hybrid DFT (HSE06) predicts that YRuGa5 (#123) has an elastic stiffness constant C33 of 169.4 GPa, an elastic stiffness constant C44 of 63.67 GPa, a VRH Poisson's ratio of 0.255, a longitudinal sound speed in the polycrystalline material of 4.911 km s⁻¹, a transverse acoustic velocity vT in polycrystalline form of 2.818 km s⁻¹ and an elastic Debye temperature θD of 355.1 K.

hybrid DFT (HSE06) predicts that FeAl2Si (P63/mmc) has an elastic stiffness constant C33 of 309.7 GPa, an elastic stiffness constant C44 of 85.45 GPa, a VRH Poisson's ratio of 0.305, a longitudinal sound speed in the polycrystalline material of 7.780 km s⁻¹, a transverse acoustic velocity vT in polycrystalline form of 4.119 km s⁻¹ and an elastic Debye temperature θD of 584.0 K.

DFT (PBEsol) predicts that NaLi2Sb (#160) has an elastic stiffness constant C33 of 23.92 GPa, an elastic stiffness constant C44 of 6.33 GPa, a VRH Poisson's ratio of 0.195, a longitudinal sound speed in the polycrystalline material of 3.706 km s⁻¹, a transverse acoustic velocity vT in polycrystalline form of 2.282 km s⁻¹ and an elastic Debye temperature θD of 258.1 K.

hybrid DFT (HSE06) predicts that Ti2GaB6 (#166) has an elastic stiffness constant C33 of 410.2 GPa, an elastic stiffness constant C44 of 154.7 GPa, a VRH Poisson's ratio of 0.192, a longitudinal sound speed in the polycrystalline material of 9.880 km s⁻¹, a transverse acoustic velocity vT in polycrystalline form of 6.101 km s⁻¹ and an elastic Debye temperature θD of 977.1 K.